Computed values

## Ta2Se5 (Cmmm)
PET-MAD-S 1.6 (machine-learned potential) results
volume: 28.3 Å³/atom

## Sc2YN3 (P-3m1), -2% uniaxial strain along [0001]
PET-OMat-S+D3(BJ) (machine-learned potential) results
volume: 12.1 Å³/atom